Q: What does PBEsol, harmonic give for NaZr2N3 in Immm?
A: The softest optical mode frequency at q = 0 in GGA-PBEsol (negative if unstable) is 154 cm-1, the highest zone-centre vibrational frequency in PBEsol neglecting LO–TO splitting is 612 cm-1, the lowest phonon frequency at cell-doubling q-points (PBEsol, negative if imaginary) is 71 cm-1, the most negative phonon frequency (PBEsol, 0 if no imaginary modes) is 0 cm-1, the PBEsol highest phonon frequency ω_max is 659 cm-1 and the PBEsol mean phonon frequency ⟨ω⟩ is 345 cm-1.